{"formula": "BaPt2P3", "sg": "P21/c", "xc": "DFT-LDA", "remark": "doubtful: it includes the strain energy of another functional's geometry", "ΔH_f [eV per atom]": -0.9}
{"formula": "wurtzite boron monophosphide", "case": "As substituting for B (AsB), sublattice concentration 1/24", "xc": "AM05+U", "calculated largest E_g near the Fermi energy [eV]": 0.289, "calculated highest occupied to lowest unoccupied eigenvalue gap [eV]": 0.000, "experimental value": "undoped BP (F-43m): band gap 2.0 eV (298 K)"}
{"formula": "21R-carborundum", "case": "Mg substituting for Si (MgSi) (site 3 of 7), 14.3% Mg-doped", "xc": "r2SCAN meta-GGA", "cell parameter a [Å]": 3.079, "lattice parameter c [Å]": 55.56, "avg. dopant–NN distance (4 neighbors) [Å]": 2.191, "volume change per atom [%]": 5.106}
{"formula": "Zr2Ta2Rh", "sg": "I4/mmm", "case": "(110) surface, 4.7 Å film", "xc": "MACE-MPA-0 (machine-learned potential)", "γ_surf [J/m2]": 1.8}